Relaxed structures from a DFT study of the reaction Si-O-H* + AlMe3 → Si-O-AlMe2* + CH4 (next cycle's ligand exchange; following O-H* + SiCl4 → O-SiCl3* + HCl and then O-SiCl3* + H2O → O-SiCl2(OH)* + HCl and then O-SiCl2(OH)* + H2O → O-SiCl(OH)2* + HCl and then O-SiCl(OH)2* + H2O → O-Si(OH)3* + HCl; the grafted Si is bonded to one O of the surface) on α-cristobalite SiO2(101) with 4.9 single silanols per nm²

They can include metastable forms, forms that only their symmetry keeps from distorting, and reference structures, such as a clean host or a free molecule. Many lattices were held, and may come from another functional. Learned potentials proposed many of the starting structures, and made any amorphous part.

A slab (1 Cl, 17 H, 66 O and 33 Si atoms), relaxed in r2SCAN+rVV10 with the first 40 atoms held:
117
Lattice="12.8567 0 0 -2.0524 12.6918 0 0 0 22.5" pbc="T T F"
H 7.08 2.814 6
H 3.353 5.987 6
H -0.375 9.16 6
H 8.755 12.333 6
H 1.73 0.184 6.474
H 10.859 3.357 6.474
H 7.132 6.53 6.474
H 3.405 9.703 6.474
O 5.86 1.102 7.332
O 2.133 4.275 7.332
O 11.262 7.448 7.332
O 7.535 10.621 7.332
Si 6.589 2.542 7.355
Si 2.862 5.715 7.355
Si -0.866 8.888 7.355
Si 8.264 12.061 7.355
Si 2.254 0.294 7.843
O 9.266 0.518 7.774
Si 11.383 3.467 7.843
O 5.539 3.691 7.774
Si 7.656 6.64 7.843
O 1.812 6.864 7.774
Si 3.929 9.813 7.843
O 10.942 10.037 7.774
O 0 2.816 7.898
O 9.129 5.989 7.898
O 5.402 9.162 7.898
O 1.675 12.335 7.898
Si 5.232 0.017 8.345
O 2.383 1.84 8.29
Si 1.505 3.19 8.345
O 11.512 5.013 8.29
Si 10.634 6.363 8.345
O 7.785 8.186 8.29
Si 6.907 9.536 8.345
O 4.058 11.358 8.29
O 7.806 2.577 8.414
O 4.078 5.75 8.414
O 0.351 8.923 8.414
O 9.48 12.096 8.414
Si 9.111 1.722 8.846
Si 1.647 8.065 8.848
Si 10.773 11.237 8.848
O 10.41 2.68 8.864
Si 5.379 4.893 8.856
O 6.68 5.851 8.865
O 2.955 9.018 8.872
O -0.771 12.183 8.87
O 5.261 0.617 9.847
O 1.557 3.831 9.824
O 10.69 7.021 9.814
O 6.9 10.161 9.839
O 8.957 1.139 10.341
O 1.418 7.484 10.339
O 10.503 10.657 10.329
O 5.202 4.321 10.358
O 0.219 2.067 11.219
O 9.243 5.32 11.176
Si 4.66 0.354 11.321
Si 0.936 3.518 11.276
Si 10.033 6.73 11.252
O 5.537 8.488 11.333
Si 6.318 9.909 11.323
O 1.847 11.612 11.32
O -0.133 4.674 11.64
O 9.008 7.916 11.62
O 3.626 1.538 11.688
O 5.312 11.101 11.746
Si 9.5 1.374 11.85
Si 11.085 10.79 11.83
Si 5.717 4.495 11.887
Si 1.941 7.614 11.861
O -0.3 10.122 11.855
O 3.424 7 11.997
O 10.961 0.733 12.077
O 7.202 3.893 12.083
O 9.626 2.941 12.215
Si 8.745 4.288 12.328
O 5.813 6.055 12.309
O 2.062 9.164 12.327
Si 1.186 10.525 12.315
O -1.595 12.336 12.265
O 5.836 0.384 12.431
Si 12.517 1.048 12.358
O 2.105 3.562 12.391
O 11.2 6.71 12.372
Si 4.936 7.407 12.381
O 7.523 9.932 12.397
O 8.446 0.642 12.816
Si 3.413 2.701 12.804
O 4.703 3.678 12.845
Si -0.36 5.825 12.756
O 0.932 6.802 12.829
Si 8.81 9.033 12.777
O 10.109 9.998 12.844
Si 5.16 12.304 12.825
O -0.123 1.734 13.818
O 8.952 4.99 13.785
O 1.151 11.13 13.813
O 4.916 8.042 13.885
H 0.773 1.679 14.184
H 9.847 4.926 14.152
O -0.733 5.148 14.189
O 8.473 8.322 14.197
O 3.052 2.073 14.252
H 8.756 7.407 14.311
H 5.767 8.175 14.319
H -0.338 4.292 14.392
O 5.076 11.806 14.363
H 4.585 10.998 14.602
H 3.651 1.437 14.685
H 3.155 9.26 14.825
H 5.563 0.024 15.225
Si 1.931 11.179 15.224
O 3.179 10.125 15.252
O 2.565 12.661 15.457
Cl 0.588 10.822 16.685

A slab (1 Cl, 17 H, 66 O and 33 Si atoms), relaxed in r2SCAN+rVV10 with the first 40 atoms held:
117
Lattice="12.8567 0 0 -2.0524 12.6918 0 0 0 25" pbc="T T F"
H 7.08 2.814 6
H 3.353 5.987 6
H -0.375 9.16 6
H 8.755 12.333 6
H 1.73 0.184 6.474
H 10.859 3.357 6.474
H 7.132 6.53 6.474
H 3.405 9.703 6.474
O 5.86 1.102 7.332
O 2.133 4.275 7.332
O 11.262 7.448 7.332
O 7.535 10.621 7.332
Si 6.589 2.542 7.355
Si 2.862 5.715 7.355
Si -0.866 8.888 7.355
Si 8.264 12.061 7.355
Si 2.254 0.294 7.843
O 9.266 0.518 7.774
Si 11.383 3.467 7.843
O 5.539 3.691 7.774
Si 7.656 6.64 7.843
O 1.812 6.864 7.774
Si 3.929 9.813 7.843
O 10.942 10.037 7.774
O 0 2.816 7.898
O 9.129 5.989 7.898
O 5.402 9.162 7.898
O 1.675 12.335 7.898
Si 5.232 0.017 8.345
O 2.383 1.84 8.29
Si 1.505 3.19 8.345
O 11.512 5.013 8.29
Si 10.634 6.363 8.345
O 7.785 8.186 8.29
Si 6.907 9.536 8.345
O 4.058 11.358 8.29
O 7.806 2.577 8.414
O 4.078 5.75 8.414
O 0.351 8.923 8.414
O 9.48 12.096 8.414
Si 5.383 4.897 8.845
Si 10.773 11.236 8.847
Si 9.105 1.718 8.852
O 10.41 2.671 8.867
O 6.682 5.854 8.864
Si 1.651 8.064 8.854
O 2.952 9.025 8.866
O -0.773 12.187 8.871
O 5.216 0.622 9.847
O 1.537 3.789 9.846
O 10.687 7.021 9.814
O 6.938 10.205 9.813
O 8.895 1.146 10.348
O 5.229 4.323 10.345
O 1.482 7.469 10.347
O 10.512 10.641 10.323
O 9.332 5.277 11.207
O 5.491 8.53 11.193
Si 4.631 0.431 11.339
Si 0.923 3.555 11.32
Si 10.049 6.728 11.26
Si 6.295 9.932 11.261
O 0.165 2.128 11.36
O 1.77 11.725 11.429
O -0.109 4.755 11.647
O 8.979 7.883 11.613
O 3.654 1.661 11.716
O 5.278 11.122 11.654
Si 5.774 4.575 11.85
Si 11.072 10.777 11.832
Si 9.461 1.316 11.857
Si 1.989 7.672 11.874
O -0.311 10.124 11.897
O 10.926 0.658 11.984
O 7.234 3.931 12.081
O 3.47 7.067 12.095
O 5.902 6.144 12.204
O 2.095 9.241 12.246
O 9.601 2.872 12.27
Si 5.008 7.482 12.338
O -1.623 12.326 12.263
O 5.853 0.474 12.4
Si 12.45 1.013 12.391
O 2.101 3.63 12.431
Si 8.787 4.263 12.355
O 11.217 6.779 12.377
O 7.471 9.917 12.37
Si 1.17 10.555 12.374
Si 8.765 9.023 12.745
O 8.443 0.542 12.849
Si 3.463 2.849 12.808
O 4.727 3.846 12.831
Si -0.332 5.91 12.763
O 0.958 6.882 12.839
O 10.065 9.986 12.823
Si 5.096 12.274 12.774
O 8.996 4.967 13.81
O 5.215 8.178 13.798
O 12.593 1.6 13.897
O 1.154 11.024 13.908
H 9.892 4.915 14.173
O -0.715 5.245 14.199
H 6.115 8.134 14.154
O 8.386 8.325 14.167
O 4.782 11.613 14.236
O 3.273 2.281 14.319
H 8.754 7.451 14.341
H 4.947 10.667 14.338
H 0.123 0.994 14.546
H -0.193 4.497 14.509
H 4.011 1.776 14.711
H 2.163 1.1 14.957
H 3.274 12.343 15.128
O 1.878 0.223 15.296
Si 1.074 11.877 15.272
O 4.492 0.067 15.418
Cl 0.837 10.559 16.789

A slab (18 H, 67 O and 33 Si atoms), relaxed in r2SCAN+rVV10 with the first 40 atoms held:
118
Lattice="12.8567 0 0 -2.0524 12.6918 0 0 0 25" pbc="T T F"
H 7.08 2.814 6
H 3.353 5.987 6
H -0.375 9.16 6
H 8.755 12.333 6
H 1.73 0.184 6.474
H 10.859 3.357 6.474
H 7.132 6.53 6.474
H 3.405 9.703 6.474
O 5.86 1.102 7.332
O 2.133 4.275 7.332
O 11.262 7.448 7.332
O 7.535 10.621 7.332
Si 6.589 2.542 7.355
Si 2.862 5.715 7.355
Si -0.866 8.888 7.355
Si 8.264 12.061 7.355
Si 2.254 0.294 7.843
O 9.266 0.518 7.774
Si 11.383 3.467 7.843
O 5.539 3.691 7.774
Si 7.656 6.64 7.843
O 1.812 6.864 7.774
Si 3.929 9.813 7.843
O 10.942 10.037 7.774
O 0 2.816 7.898
O 9.129 5.989 7.898
O 5.402 9.162 7.898
O 1.675 12.335 7.898
Si 5.232 0.017 8.345
O 2.383 1.84 8.29
Si 1.505 3.19 8.345
O 11.512 5.013 8.29
Si 10.634 6.363 8.345
O 7.785 8.186 8.29
Si 6.907 9.536 8.345
O 4.058 11.358 8.29
O 7.806 2.577 8.414
O 4.078 5.75 8.414
O 0.351 8.923 8.414
O 9.48 12.096 8.414
Si 5.384 4.897 8.845
Si 10.773 11.236 8.847
Si 9.105 1.719 8.852
O 10.411 2.671 8.867
O 6.681 5.855 8.863
Si 1.651 8.064 8.855
O 2.952 9.024 8.865
O -0.773 12.187 8.871
O 5.215 0.621 9.848
O 1.538 3.789 9.846
O 10.688 7.023 9.813
O 6.938 10.204 9.813
O 8.896 1.148 10.349
O 5.234 4.322 10.345
O 1.481 7.47 10.348
O 10.508 10.64 10.322
O 9.331 5.278 11.201
O 5.486 8.534 11.195
Si 4.63 0.433 11.341
Si 0.924 3.555 11.32
Si 10.048 6.729 11.257
Si 6.294 9.934 11.261
O 0.167 2.128 11.363
O 1.772 11.727 11.439
O -0.11 4.755 11.643
O 8.976 7.883 11.609
O 3.655 1.666 11.715
O 5.281 11.128 11.654
Si 11.073 10.775 11.83
Si 9.463 1.319 11.858
Si 5.775 4.577 11.851
Si 1.986 7.674 11.876
O -0.31 10.124 11.889
O 10.927 0.662 11.985
O 7.235 3.936 12.089
O 3.467 7.067 12.097
O 5.901 6.148 12.2
O 2.094 9.242 12.249
O 9.603 2.876 12.268
Si 5.004 7.484 12.337
O -1.623 12.324 12.262
O 5.857 0.481 12.397
Si 12.453 1.012 12.394
O 2.101 3.634 12.432
Si 8.789 4.267 12.353
O 11.215 6.779 12.375
O 7.47 9.915 12.371
Si 1.167 10.556 12.382
Si 8.765 9.021 12.743
Si 3.463 2.851 12.81
O 4.726 3.852 12.83
Si -0.334 5.91 12.759
O 0.955 6.882 12.84
O 10.065 9.984 12.822
Si 5.097 12.28 12.773
O 8.445 0.547 12.851
O 9.008 4.975 13.806
O 5.214 8.177 13.799
O 12.594 1.591 13.903
O 1.135 11.016 13.914
H 6.117 8.139 14.149
H 9.912 4.933 14.156
O -0.72 5.237 14.193
O 8.394 8.316 14.163
O 4.785 11.618 14.235
O 3.276 2.284 14.319
H 8.743 7.429 14.316
H 4.924 10.666 14.325
H 0.159 0.989 14.537
H -0.211 4.472 14.484
H 3.997 1.736 14.694
H 2.159 1.113 14.969
H 3.252 12.369 15.114
O 1.87 0.239 15.311
Si 1.056 11.87 15.278
O 4.468 0.092 15.396
O 0.883 10.765 16.449
H 0.713 11.085 17.337

A slab (18 H, 67 O and 33 Si atoms), relaxed in r2SCAN+rVV10 with the first 40 atoms held:
118
Lattice="12.8567 0 0 -2.0524 12.6918 0 0 0 25" pbc="T T F"
H 7.08 2.814 6
H 3.353 5.987 6
H -0.375 9.16 6
H 8.755 12.333 6
H 1.73 0.184 6.474
H 10.859 3.357 6.474
H 7.132 6.53 6.474
H 3.405 9.703 6.474
O 5.86 1.102 7.332
O 2.133 4.275 7.332
O 11.262 7.448 7.332
O 7.535 10.621 7.332
Si 6.589 2.542 7.355
Si 2.862 5.715 7.355
Si -0.866 8.888 7.355
Si 8.264 12.061 7.355
Si 2.254 0.294 7.843
O 9.266 0.518 7.774
Si 11.383 3.467 7.843
O 5.539 3.691 7.774
Si 7.656 6.64 7.843
O 1.812 6.864 7.774
Si 3.929 9.813 7.843
O 10.942 10.037 7.774
O 0 2.816 7.898
O 9.129 5.989 7.898
O 5.402 9.162 7.898
O 1.675 12.335 7.898
Si 5.232 0.017 8.345
O 2.383 1.84 8.29
Si 1.505 3.19 8.345
O 11.512 5.013 8.29
Si 10.634 6.363 8.345
O 7.785 8.186 8.29
Si 6.907 9.536 8.345
O 4.058 11.358 8.29
O 7.806 2.577 8.414
O 4.078 5.75 8.414
O 0.351 8.923 8.414
O 9.48 12.096 8.414
Si 5.384 4.897 8.845
Si 10.773 11.236 8.847
Si 9.105 1.719 8.852
O 10.41 2.672 8.867
O 6.682 5.855 8.863
Si 1.651 8.064 8.853
O 2.951 9.024 8.866
O -0.773 12.187 8.87
O 5.208 0.616 9.85
O 1.539 3.793 9.844
O 10.689 7.024 9.813
O 6.939 10.204 9.814
O 8.896 1.149 10.348
O 5.234 4.322 10.345
O 1.48 7.466 10.346
O 10.514 10.64 10.323
O 9.328 5.287 11.204
O 5.48 8.545 11.2
Si 4.632 0.444 11.348
Si 0.928 3.564 11.319
Si 10.048 6.735 11.257
Si 6.294 9.941 11.262
O 0.17 2.137 11.365
O 1.769 11.742 11.471
O -0.106 4.765 11.64
O 8.98 7.893 11.608
O 3.66 1.681 11.717
O 5.286 11.14 11.652
Si 5.777 4.581 11.849
Si 11.075 10.782 11.832
Si 9.468 1.325 11.855
Si 1.989 7.676 11.871
O -0.308 10.129 11.902
O 10.932 0.667 11.978
O 7.236 3.938 12.087
O 3.467 7.065 12.096
O 5.906 6.154 12.19
O 2.099 9.244 12.238
O 9.608 2.882 12.263
Si 5.005 7.486 12.336
O -1.619 12.332 12.257
O 5.866 0.498 12.394
Si 12.455 1.019 12.393
O 2.104 3.648 12.431
Si 8.789 4.27 12.353
O 11.215 6.785 12.377
O 7.468 9.92 12.374
Si 1.17 10.555 12.396
Si 8.767 9.029 12.744
Si 3.464 2.864 12.814
O 4.727 3.865 12.834
Si -0.332 5.916 12.758
O 0.954 6.894 12.842
O 10.065 9.994 12.824
Si 5.102 12.293 12.771
O 8.453 0.554 12.853
O 9.006 4.974 13.808
O 5.209 8.167 13.804
O 12.59 1.596 13.902
O 1.145 10.967 13.944
H 9.906 4.924 14.164
O -0.71 5.244 14.194
H 6.112 8.127 14.155
O 8.396 8.322 14.163
O 4.779 11.631 14.23
O 3.271 2.299 14.322
H 8.752 7.439 14.32
H 4.971 10.692 14.342
H 0.15 0.994 14.54
H -0.207 4.475 14.481
H 3.984 1.741 14.699
H 2.151 1.109 14.944
H 3.24 12.382 15.097
O 1.856 0.232 15.268
Si 1.045 11.875 15.286
O 4.452 0.105 15.365
H 1.042 9.961 16.432
O 0.835 10.889 16.55

A slab (18 H, 67 O and 33 Si atoms), relaxed in r2SCAN+rVV10 with the first 40 atoms held:
118
Lattice="12.8567 0 0 -2.0524 12.6918 0 0 0 25" pbc="T T F"
H 7.08 2.814 6
H 3.353 5.987 6
H -0.375 9.16 6
H 8.755 12.333 6
H 1.73 0.184 6.474
H 10.859 3.357 6.474
H 7.132 6.53 6.474
H 3.405 9.703 6.474
O 5.86 1.102 7.332
O 2.133 4.275 7.332
O 11.262 7.448 7.332
O 7.535 10.621 7.332
Si 6.589 2.542 7.355
Si 2.862 5.715 7.355
Si -0.866 8.888 7.355
Si 8.264 12.061 7.355
Si 2.254 0.294 7.843
O 9.266 0.518 7.774
Si 11.383 3.467 7.843
O 5.539 3.691 7.774
Si 7.656 6.64 7.843
O 1.812 6.864 7.774
Si 3.929 9.813 7.843
O 10.942 10.037 7.774
O 0 2.816 7.898
O 9.129 5.989 7.898
O 5.402 9.162 7.898
O 1.675 12.335 7.898
Si 5.232 0.017 8.345
O 2.383 1.84 8.29
Si 1.505 3.19 8.345
O 11.512 5.013 8.29
Si 10.634 6.363 8.345
O 7.785 8.186 8.29
Si 6.907 9.536 8.345
O 4.058 11.358 8.29
O 7.806 2.577 8.414
O 4.078 5.75 8.414
O 0.351 8.923 8.414
O 9.48 12.096 8.414
Si 5.384 4.897 8.845
Si 10.773 11.236 8.847
Si 9.105 1.719 8.852
O 10.411 2.672 8.867
O 6.682 5.854 8.863
Si 1.651 8.064 8.854
O 2.951 9.024 8.866
O -0.774 12.186 8.871
O 5.209 0.616 9.849
O 1.538 3.791 9.845
O 10.691 7.024 9.813
O 6.939 10.204 9.814
O 8.897 1.15 10.349
O 5.232 4.322 10.344
O 1.481 7.47 10.348
O 10.506 10.638 10.321
O 9.334 5.28 11.201
O 5.488 8.54 11.2
Si 4.635 0.44 11.349
Si 0.93 3.558 11.321
Si 10.051 6.73 11.257
Si 6.298 9.938 11.264
O 0.175 2.13 11.367
O 1.776 11.735 11.468
O -0.106 4.756 11.644
O 8.981 7.885 11.608
O 3.662 1.674 11.72
O 5.289 11.133 11.657
Si 5.777 4.579 11.848
Si 11.076 10.775 11.826
Si 9.469 1.322 11.857
Si 1.99 7.675 11.874
O -0.307 10.121 11.881
O 10.934 0.665 11.979
O 7.237 3.935 12.082
O 3.47 7.067 12.096
O 5.907 6.15 12.193
O 9.609 2.879 12.268
Si 5.008 7.484 12.337
O 2.095 9.241 12.251
O -1.617 12.323 12.257
O 5.87 0.494 12.394
Si 12.459 1.011 12.394
O 2.106 3.642 12.431
Si 8.79 4.267 12.351
O 11.219 6.78 12.376
O 7.476 9.918 12.372
Si 1.165 10.553 12.391
Si 8.771 9.023 12.743
Si 3.467 2.858 12.815
O 4.73 3.859 12.834
Si -0.329 5.91 12.76
O 0.958 6.886 12.842
O 10.073 9.983 12.824
Si 5.105 12.288 12.775
O 8.456 0.55 12.854
O 9.002 4.976 13.805
O 5.212 8.167 13.804
O 12.596 1.583 13.905
O 1.107 10.98 13.934
H 9.901 4.925 14.164
O -0.71 5.242 14.197
H 6.114 8.133 14.155
O 8.401 8.314 14.163
O 4.785 11.63 14.237
O 3.275 2.296 14.324
H 8.739 7.422 14.308
H 4.948 10.686 14.347
H 0.168 0.983 14.537
H -0.204 4.477 14.489
H 3.992 1.745 14.702
H 2.157 1.101 14.948
H 3.263 12.376 15.118
O 1.871 0.224 15.28
Si 1.07 11.874 15.287
O 4.471 0.103 15.366
H 0.557 10.025 16.44
O 0.985 10.874 16.556

A slab (18 H, 67 O and 33 Si atoms), relaxed in r2SCAN+rVV10 with the first 40 atoms held:
118
Lattice="12.8567 0 0 -2.0524 12.6918 0 0 0 25" pbc="T T F"
H 7.08 2.814 6
H 3.353 5.987 6
H -0.375 9.16 6
H 8.755 12.333 6
H 1.73 0.184 6.474
H 10.859 3.357 6.474
H 7.132 6.53 6.474
H 3.405 9.703 6.474
O 5.86 1.102 7.332
O 2.133 4.275 7.332
O 11.262 7.448 7.332
O 7.535 10.621 7.332
Si 6.589 2.542 7.355
Si 2.862 5.715 7.355
Si -0.866 8.888 7.355
Si 8.264 12.061 7.355
Si 2.254 0.294 7.843
O 9.266 0.518 7.774
Si 11.383 3.467 7.843
O 5.539 3.691 7.774
Si 7.656 6.64 7.843
O 1.812 6.864 7.774
Si 3.929 9.813 7.843
O 10.942 10.037 7.774
O 0 2.816 7.898
O 9.129 5.989 7.898
O 5.402 9.162 7.898
O 1.675 12.335 7.898
Si 5.232 0.017 8.345
O 2.383 1.84 8.29
Si 1.505 3.19 8.345
O 11.512 5.013 8.29
Si 10.634 6.363 8.345
O 7.785 8.186 8.29
Si 6.907 9.536 8.345
O 4.058 11.358 8.29
O 7.806 2.577 8.414
O 4.078 5.75 8.414
O 0.351 8.923 8.414
O 9.48 12.096 8.414
Si 5.384 4.897 8.845
Si 10.773 11.236 8.847
Si 9.105 1.718 8.851
O 10.41 2.672 8.867
O 6.682 5.854 8.864
Si 1.652 8.065 8.854
O 2.952 9.025 8.866
O -0.774 12.187 8.871
O 5.216 0.623 9.847
O 1.537 3.788 9.847
O 10.685 7.021 9.815
O 6.938 10.206 9.813
O 8.897 1.143 10.346
O 5.232 4.321 10.344
O 1.483 7.47 10.348
O 10.51 10.64 10.322
O 9.324 5.284 11.211
O 5.491 8.534 11.197
Si 4.63 0.435 11.339
Si 0.923 3.558 11.321
Si 10.046 6.731 11.262
Si 6.295 9.936 11.261
O 0.16 2.134 11.365
O 1.771 11.728 11.433
O -0.107 4.761 11.644
O 8.98 7.89 11.617
O 3.654 1.667 11.715
O 5.279 11.128 11.655
Si 5.774 4.575 11.85
Si 11.077 10.78 11.828
Si 9.463 1.317 11.855
Si 1.99 7.677 11.875
O -0.308 10.125 11.891
O 10.926 0.658 11.986
O 7.232 3.931 12.088
O 3.469 7.069 12.099
O 5.902 6.146 12.198
O 2.098 9.245 12.246
O 9.604 2.874 12.26
Si 5.008 7.483 12.338
O -1.617 12.329 12.255
O 5.854 0.481 12.399
Si 12.452 1.013 12.393
O 2.098 3.633 12.434
Si 8.786 4.263 12.356
O 11.214 6.779 12.38
O 7.472 9.924 12.37
Si 1.17 10.558 12.379
Si 8.768 9.034 12.745
O 8.443 0.548 12.849
Si 3.462 2.851 12.81
O 4.723 3.853 12.831
Si -0.331 5.914 12.762
O 0.957 6.888 12.839
O 10.069 9.994 12.824
Si 5.096 12.281 12.773
O 9.003 4.955 13.815
O 5.219 8.172 13.801
O 12.592 1.585 13.904
O 1.143 11.022 13.91
H 6.124 8.137 14.148
H 9.906 4.912 14.164
O -0.71 5.243 14.198
O 8.388 8.342 14.171
O 4.786 11.621 14.237
O 3.276 2.283 14.319
H 4.93 10.671 14.33
H 8.776 7.48 14.361
H 0.163 0.983 14.534
H -0.191 4.489 14.496
H 3.998 1.738 14.696
H 2.158 1.111 14.969
H 3.252 12.369 15.119
O 1.87 0.237 15.311
Si 1.057 11.87 15.278
O 4.469 0.089 15.406
O 0.876 10.759 16.443
H 0.698 11.077 17.33

A slab (18 H, 67 O and 33 Si atoms), relaxed in r2SCAN+rVV10 with the first 40 atoms held:
118
Lattice="12.8567 0 0 -2.0524 12.6918 0 0 0 27.5" pbc="T T F"
H 7.08 2.814 6
H 3.353 5.987 6
H -0.375 9.16 6
H 8.755 12.333 6
H 1.73 0.184 6.474
H 10.859 3.357 6.474
H 7.132 6.53 6.474
H 3.405 9.703 6.474
O 5.86 1.102 7.332
O 2.133 4.275 7.332
O 11.262 7.448 7.332
O 7.535 10.621 7.332
Si 6.589 2.542 7.355
Si 2.862 5.715 7.355
Si -0.866 8.888 7.355
Si 8.264 12.061 7.355
Si 2.254 0.294 7.843
O 9.266 0.518 7.774
Si 11.383 3.467 7.843
O 5.539 3.691 7.774
Si 7.656 6.64 7.843
O 1.812 6.864 7.774
Si 3.929 9.813 7.843
O 10.942 10.037 7.774
O 0 2.816 7.898
O 9.129 5.989 7.898
O 5.402 9.162 7.898
O 1.675 12.335 7.898
Si 5.232 0.017 8.345
O 2.383 1.84 8.29
Si 1.505 3.19 8.345
O 11.512 5.013 8.29
Si 10.634 6.363 8.345
O 7.785 8.186 8.29
Si 6.907 9.536 8.345
O 4.058 11.358 8.29
O 7.806 2.577 8.414
O 4.078 5.75 8.414
O 0.351 8.923 8.414
O 9.48 12.096 8.414
Si 5.383 4.897 8.846
Si 10.773 11.236 8.847
Si 9.105 1.718 8.852
O 10.41 2.671 8.867
O 6.682 5.854 8.864
Si 1.651 8.064 8.854
O 2.952 9.024 8.866
O -0.774 12.187 8.871
O 5.214 0.621 9.848
O 1.537 3.789 9.846
O 10.688 7.022 9.814
O 6.941 10.204 9.813
O 8.896 1.147 10.349
O 5.229 4.324 10.346
O 1.481 7.47 10.347
O 10.51 10.638 10.322
O 9.333 5.278 11.205
O 5.492 8.532 11.195
Si 4.631 0.432 11.341
Si 0.925 3.556 11.321
Si 10.05 6.728 11.26
Si 6.298 9.933 11.262
O 0.166 2.13 11.364
O 1.77 11.727 11.439
O -0.108 4.756 11.647
O 8.979 7.882 11.614
O 3.657 1.665 11.718
O 5.283 11.125 11.653
Si 11.075 10.775 11.829
Si 9.463 1.318 11.858
Si 5.774 4.576 11.851
Si 1.989 7.675 11.874
O -0.309 10.121 11.892
O 10.927 0.661 11.985
O 7.234 3.933 12.082
O 3.47 7.068 12.095
O 5.902 6.146 12.205
O 2.097 9.243 12.245
O 9.603 2.874 12.269
Si 5.007 7.484 12.337
O -1.62 12.325 12.256
O 5.858 0.478 12.397
Si 12.454 1.011 12.392
O 2.103 3.634 12.432
Si 8.787 4.265 12.353
O 11.217 6.779 12.379
O 7.472 9.916 12.373
Si 1.168 10.555 12.382
Si 8.768 9.023 12.746
Si 3.464 2.85 12.812
O 4.727 3.85 12.833
Si -0.33 5.911 12.763
O 0.958 6.884 12.84
O 10.067 9.986 12.824
Si 5.099 12.277 12.772
O 8.446 0.545 12.852
O 8.998 4.97 13.808
O 5.214 8.178 13.799
O 12.597 1.584 13.903
O 1.137 11.014 13.914
H 6.117 8.143 14.148
H 9.898 4.924 14.164
O -0.711 5.242 14.2
O 8.395 8.322 14.168
O 4.787 11.613 14.233
O 3.275 2.285 14.322
H 8.745 7.436 14.324
H 4.924 10.662 14.321
H 0.167 0.981 14.533
H -0.199 4.481 14.493
H 3.997 1.739 14.697
H 2.158 1.109 14.975
H 3.254 12.366 15.112
O 1.872 0.234 15.315
Si 1.059 11.867 15.28
O 4.471 0.089 15.396
O 0.887 10.761 16.449
H 0.717 11.08 17.337

A slab (1 Al, 3 C, 27 H, 67 O and 33 Si atoms), relaxed in r2SCAN+rVV10 with the first 40 atoms held:
131
Lattice="12.8567 0 0 -2.0524 12.6918 0 0 0 27.5" pbc="T T F"
H 7.08 2.814 6
H 3.353 5.987 6
H -0.375 9.16 6
H 8.755 12.333 6
H 1.73 0.184 6.474
H 10.859 3.357 6.474
H 7.132 6.53 6.474
H 3.405 9.703 6.474
O 5.86 1.102 7.332
O 2.133 4.275 7.332
O 11.262 7.448 7.332
O 7.535 10.621 7.332
Si 6.589 2.542 7.355
Si 2.862 5.715 7.355
Si -0.866 8.888 7.355
Si 8.264 12.061 7.355
Si 2.254 0.294 7.843
O 9.266 0.518 7.774
Si 11.383 3.467 7.843
O 5.539 3.691 7.774
Si 7.656 6.64 7.843
O 1.812 6.864 7.774
Si 3.929 9.813 7.843
O 10.942 10.037 7.774
O 0 2.816 7.898
O 9.129 5.989 7.898
O 5.402 9.162 7.898
O 1.675 12.335 7.898
Si 5.232 0.017 8.345
O 2.383 1.84 8.29
Si 1.505 3.19 8.345
O 11.512 5.013 8.29
Si 10.634 6.363 8.345
O 7.785 8.186 8.29
Si 6.907 9.536 8.345
O 4.058 11.358 8.29
O 7.806 2.577 8.414
O 4.078 5.75 8.414
O 0.351 8.923 8.414
O 9.48 12.096 8.414
Si 5.382 4.896 8.846
Si 10.775 11.24 8.838
Si 9.105 1.717 8.85
O 10.409 2.672 8.867
O 6.682 5.852 8.864
Si 1.651 8.063 8.854
O 2.949 9.027 8.866
O -0.772 12.189 8.87
O 1.547 3.803 9.841
O 10.658 7.011 9.823
O 6.947 10.192 9.821
O 5.217 0.614 9.851
O 8.902 1.118 10.337
O 5.222 4.317 10.343
O 1.484 7.465 10.346
O 10.52 10.645 10.311
O 5.496 8.517 11.199
Si 4.654 0.431 11.35
O 0.155 2.151 11.33
Si 0.926 3.57 11.311
O 9.327 5.305 11.283
Si 10.051 6.751 11.295
Si 6.309 9.913 11.272
O 1.801 11.724 11.475
O 3.667 1.654 11.726
O -0.098 4.767 11.652
O 9.014 7.929 11.67
O 5.293 11.111 11.658
Si 9.484 1.298 11.839
Si 5.791 4.556 11.841
Si -1.75 10.812 11.801
Si 2.011 7.654 11.869
O -0.289 10.124 11.863
O 10.951 0.637 11.965
O 7.239 3.883 12.047
O 3.488 7.039 12.072
O 9.625 2.857 12.218
O 5.927 6.123 12.2
O 2.123 9.226 12.234
O -1.554 12.364 12.21
Si 5.025 7.455 12.334
O 5.885 0.485 12.4
Si 12.472 1.022 12.357
O 2.103 3.618 12.428
Si 8.783 4.23 12.373
O 11.247 6.801 12.381
O 7.465 9.891 12.399
Si 1.187 10.527 12.368
O 8.476 0.525 12.847
Si 3.471 2.853 12.8
O 4.74 3.84 12.833
Si -0.316 5.919 12.774
O 0.982 6.878 12.842
Si 8.813 9.085 12.794
O 10.087 10.085 12.813
Si 5.12 12.271 12.769
O 5.222 8.144 13.797
O -0.238 1.604 13.867
O 8.918 4.818 13.874
O 1.12 10.944 13.925
H 9.81 4.953 14.219
O -0.686 5.248 14.21
H 6.064 7.984 14.241
O 4.78 11.611 14.23
O 3.285 2.286 14.321
O 8.557 8.482 14.272
H 5.006 10.68 14.353
H 0.148 0.995 14.513
H -0.207 4.456 14.476
H -1.151 8.629 14.458
H 4.065 1.876 14.729
H 9.352 8.322 14.806
H 2.212 1.118 14.949
H 2.389 8.505 14.938
H 3.288 12.249 15.124
Si 1.066 11.857 15.236
O 1.914 0.244 15.295
C -1.283 8.566 15.543
O 2.461 12.653 15.457
H 1.948 6.956 15.62
H 11.156 7.575 15.77
H 10.84 9.327 15.843
C 2.057 8.019 15.863
O 0.753 10.761 16.453
H 2.887 8.095 16.576
Al 0.394 8.784 16.58
H 0.603 11.129 17.333
C 0.14 8.806 18.538
H -0.058 7.798 18.922
H -0.713 9.416 18.865
H 1.022 9.161 19.088
